{"compound": "ZrPd2Cd", "space_group": "Fm-3m", "system": "on the lattice of ZrPd2In", "method": "PBEsol", "average DOS within approximately ±0.2 eV of the Fermi level [states/eV per atom]": 0.652, "mean Fermi velocity ⟨v_F⟩ [10⁵ m/s]": 5.020}
{"compound": "ZrCu3S4", "space_group": "P-43m", "system": "on the lattice of TiCu3S4", "method": "HSE12s+SOC", "remark": "doubtful: the average over energy may be far from the value at the Fermi level itself, and can even change the other way", "average DOS within approximately ±0.2 eV of the Fermi level [states/eV per atom]": 0.893}
{"compound": "Y3Mg2Al", "space_group": "P4/mmm", "method": "HSE06", "average DOS within approximately ±0.2 eV of the Fermi level [states/eV per atom]": 0.685}
{"compound": "platinum", "space_group": "R-3m", "method": "SCAN", "average DOS within approximately ±0.2 eV of the Fermi level [states/eV per atom]": 1.425, "mean Fermi velocity ⟨v_F⟩ [10⁵ m/s]": 4.566}
{"compound": "Au2AgNiIn2", "space_group": "C2", "method": "LDA", "average DOS within approximately ±0.2 eV of the Fermi level [states/eV per atom]": 0.437}
{"compound": "Y4AgGa", "space_group": "P4/mmm", "method": "PBEsol", "average DOS within approximately ±0.2 eV of the Fermi level [states/eV per atom]": 1.282, "Voigt–Reuss–Hill shear modulus [GPa]": 28.25, "Young's modulus (Voigt–Reuss–Hill average) [GPa]": 72.52, "elastic modulus C11 [GPa]": 83.30, "elastic modulus C12 [GPa]": 35.54, "elastic modulus C13 [GPa]": 46.91}
{"compound": "Ga2PSb", "space_group": "C2/m", "method": "BEEF-vdW", "average DOS within approximately ±0.2 eV of the Fermi level [states/eV per atom]": 0.460, "mean Fermi velocity ⟨v_F⟩ [10⁵ m/s]": 8.399}
{"compound": "PtAg2In", "space_group": "I-4m2", "method": "PBEsol", "remark": "doubtful: it relaxed to a cell whose proportions differ from the given one's by over 8%", "average DOS within approximately ±0.2 eV of the Fermi level [states/eV per atom]": 0.354, "mean Fermi velocity ⟨v_F⟩ [10⁵ m/s]": 9.505, "Voigt–Reuss–Hill shear modulus [GPa]": 32.97, "Young's modulus (Voigt–Reuss–Hill average) [GPa]": 91.85, "elastic modulus C11 [GPa]": 173.3, "elastic modulus C12 [GPa]": 115.2}
{"compound": "Rh2PdSn", "space_group": "I4/mmm", "method": "r2SCAN", "average DOS within approximately ±0.2 eV of the Fermi level [states/eV per atom]": 1.252, "mean Fermi velocity ⟨v_F⟩ [10⁵ m/s]": 2.722, "isotropically averaged Drude plasma energy [eV]": 4.870, "intraband plasma frequency ω_p (E ∥ ab) [eV]": 4.481, "unscreened plasma frequency along c [eV]": 5.567, "direction-averaged ρλ [10⁻¹⁶ Ω m²]": 8.200}
{"compound": "ScInAuAl", "space_group": "Pmmm", "method": "revTPSS", "average DOS within approximately ±0.2 eV of the Fermi level [states/eV per atom]": 0.441}
{"compound": "In2GaTe2Se", "space_group": "P-3m1", "system": "-1.5% biaxial strain in the (11-20) plane", "method": "r2SCAN+SOC", "remark": "doubtful", "average DOS within approximately ±0.2 eV of the Fermi level [states/eV per atom]": 0.391}
{"compound": "RhZnSn", "space_group": "F-43m", "system": "on the lattice of AgZnSn", "method": "TPSS", "average DOS within approximately ±0.2 eV of the Fermi level [states/eV per atom]": 0.573, "mean Fermi velocity ⟨v_F⟩ [10⁵ m/s]": 7.530}